Within TASK, a Ge dangling bond (backed by three O) near the interface of nitrided GeO2 on Ge(001) (5.1 Å into the amorphous GeO2 from interface 1) (remark: one site in one model; shallow levels aren't counted) is found to have a q(E_F = E_VBM), Ge of 0.00 e and a stable charge state at the Ge CBM of -1 e.